r²SCAN predicts that Y2Pt4GaGe3 [P-4m2] has a plasma frequency of 4.65 eV, a rms Fermi velocity of 5.61 ×10⁵ m/s, a resistivity times mean free path of 13.4 ×10⁻¹⁶ Ω m², a lowest plasma frequency of 3.27 eV, a highest plasma frequency of 5.21 eV and a resistivity times mean free path along best axis of 10.6 ×10⁻¹⁶ Ω m².

r²SCAN gives Al2MgRh3 [P-3m1, trigonal] a plasma frequency of 5.06 eV, a rms Fermi velocity of 8.14 ×10⁵ m/s, a resistivity times mean free path of 16.4 ×10⁻¹⁶ Ω m², a lowest plasma frequency of 4.49 eV, a highest plasma frequency of 5.33 eV and a resistivity times mean free path along best axis of 15.2 ×10⁻¹⁶ Ω m².

r2SCAN+rVV10 predicts that AsLa8S3Te4 [R-3m, rhombohedral] has a plasma frequency of 2.39 eV, a rms Fermi velocity of 4.20 ×10⁵ m/s, a resistivity times mean free path of 39.2 ×10⁻¹⁶ Ω m², a lowest plasma frequency of 1.61 eV, a highest plasma frequency of 2.69 eV and a resistivity times mean free path along best axis of 31.6 ×10⁻¹⁶ Ω m².

r²SCAN predicts that SrCa2Ag2Sn2 [R-3m] has a plasma frequency of 1.15 eV, a rms Fermi velocity of 3.33 ×10⁵ m/s, a resistivity times mean free path of 132 ×10⁻¹⁶ Ω m², a lowest plasma frequency of 1.04 eV, a highest plasma frequency of 1.21 eV and a resistivity times mean free path along best axis of 124 ×10⁻¹⁶ Ω m².

r²SCAN gives CaLaZn10 [Pmmm, orthorhombic] a plasma frequency of 4.75 eV, a rms Fermi velocity of 6.86 ×10⁵ m/s, a resistivity times mean free path of 16.2 ×10⁻¹⁶ Ω m², a lowest plasma frequency of 3.77 eV, a highest plasma frequency of 5.75 eV and a resistivity times mean free path along best axis of 12.2 ×10⁻¹⁶ Ω m².

r²SCAN gives AuBiCaPd [F-43m, cubic] a plasma frequency of 4.37 eV, a rms Fermi velocity of 7.17 ×10⁵ m/s and a resistivity times mean free path of 19.0 ×10⁻¹⁶ Ω m².

r²SCAN gives Ag4Ga2Mg [Fddd, orthorhombic] a plasma frequency of 5.18 eV, a rms Fermi velocity of 9.14 ×10⁵ m/s, a resistivity times mean free path of 17.9 ×10⁻¹⁶ Ω m², a lowest plasma frequency of 4.79 eV, a highest plasma frequency of 5.69 eV and a resistivity times mean free path along best axis of 14.6 ×10⁻¹⁶ Ω m².

r²SCAN gives Hf3N4Sc2 [P-3m1, trigonal] a plasma frequency of 2.97 eV, a rms Fermi velocity of 3.56 ×10⁵ m/s, a resistivity times mean free path of 21.2 ×10⁻¹⁶ Ω m², a lowest plasma frequency of 2.96 eV, a highest plasma frequency of 2.97 eV and a resistivity times mean free path along best axis of 21.1 ×10⁻¹⁶ Ω m².

r²SCAN predicts that CMg2SbSc [P4/mmm, tetragonal] has a plasma frequency of 2.17 eV, a rms Fermi velocity of 5.70 ×10⁵ m/s, a resistivity times mean free path of 61.7 ×10⁻¹⁶ Ω m², a lowest plasma frequency of 1.73 eV, a highest plasma frequency of 2.36 eV and a resistivity times mean free path along best axis of 53.2 ×10⁻¹⁶ Ω m².

r2SCAN+U predicts that Cr2HfO8Rb [C2/m, monoclinic] has a plasma frequency of 1.00 eV, a rms Fermi velocity of 1.73 ×10⁵ m/s, a resistivity times mean free path of 90.1 ×10⁻¹⁶ Ω m², a lowest plasma frequency of 0.25 eV, a highest plasma frequency of 1.30 eV and a resistivity times mean free path along best axis of 51.2 ×10⁻¹⁶ Ω m².

r²SCAN gives LaNbSi3 [P6_3/mmc, hexagonal] a plasma frequency of 3.08 eV, a rms Fermi velocity of 3.51 ×10⁵ m/s, a resistivity times mean free path of 21.3 ×10⁻¹⁶ Ω m², a lowest plasma frequency of 2.87 eV, a highest plasma frequency of 3.46 eV and a resistivity times mean free path along best axis of 17.9 ×10⁻¹⁶ Ω m².

r²SCAN predicts that PbTh2N2 [I4/mmm] has a plasma frequency of 2.61 eV, a rms Fermi velocity of 4.18 ×10⁵ m/s, a resistivity times mean free path of 35.9 ×10⁻¹⁶ Ω m², a lowest plasma frequency of 1.20 eV, a highest plasma frequency of 3.08 eV and a resistivity times mean free path along best axis of 27.8 ×10⁻¹⁶ Ω m².